First-principles data

In (101) on top of antifluorite-structured Na2O (111) by r2SCAN+rVV10 with HSE06 band edges -> n-type SBH 1.74 eV